Simulation summary

Formula & Space group & Theory & Remark & Bulk over shear modulus & Longitudinal sound speed [km/s] & Transverse sound speed [km/s] & Mean sound speed [km/s] & Debye temperature [K] & Minimum lattice thermal conductivity [W/(m K)] \\
\hline
W$_2$Cr$_3$Fe & R$\bar{3}$m & r²SCAN & metallic, and in good metals electrons carry most of the heat & 2.68 & 5.74 & 2.87 & 3.22 & 409 & 1.2 \\
ZrCu2 & P6/mmm & r²SCAN & metallic, and in good metals electrons carry most of the heat & 2.45 & 5.04 & 2.59 & 2.90 & 350 & 0.93 \\